DFT results

formula, space group, method, result
MgAgSb, F-43m, r2SCAN+rVV10, N(E_F) with SOC 0.12 per eV per atom
HfZrPt2, "Amm2, orthorhombic", r2SCAN meta-GGA, N(E_F) with SOC 0.39 per eV per atom; cohesive energy per atom with spin-orbit coupling (SOC) 6.68 eV/atom
WRh2Ir, "Cmcm, orthorhombic", r2SCAN meta-GGA, N(E_F) with SOC 0.69 per eV per atom; cohesive energy per atom with spin-orbit coupling (SOC) 6.44 eV/atom
Ta4CoRh5, "P-1, triclinic", r2SCAN meta-GGA, N(E_F) with SOC 0.75 per eV per atom; cohesive energy per atom with spin-orbit coupling (SOC) 6.55 eV/atom
Hf2TiRh, "P4/mmm, tetragonal", r2SCAN meta-GGA, N(E_F) with SOC 0.44 per eV per atom; cohesive energy per atom with spin-orbit coupling (SOC) 5.97 eV/atom
HfTi5C5, "C2/m, monoclinic", r2SCAN meta-GGA, N(E_F) with SOC 0.34 per eV per atom; cohesive energy per atom with spin-orbit coupling (SOC) 7.04 eV/atom
RbMo2PoO8, "C2/c, monoclinic", r2SCAN meta-GGA, N(E_F) with SOC 0.30 per eV per atom
V4AuSnC2, "P-6m2, hexagonal", r2SCAN meta-GGA, N(E_F) with SOC 0.57 per eV per atom
Rh6IrPd, P4/mmm, r2SCAN meta-GGA, N(E_F) with SOC 1.12 per eV per atom
Ta2TeSe2, "C2/m, monoclinic", r2SCAN+rVV10, N(E_F) with SOC 0.36 per eV per atom
Nd2PmIn3Te6, "C2/m, monoclinic", r2SCAN+rVV10, N(E_F) with SOC 0.03 per eV per atom
Hf2Ga5, "P4/mbm, tetragonal", r2SCAN meta-GGA, N(E_F) with SOC 0.60 per eV per atom